Crystal; Space group; Case; Functional; Remark; Surface energy per unit area [J m-2]
Ni₂Cu₅(100) surface; C2/m; slab thickness = 4.1 Å; MEAM (force field); -; 1.42
Co2HfSi2; I4/mmm; (100) surface, 7.4 Å film; DFT (PBE); doubtful: it includes the strain energy of another functional's geometry; 2.57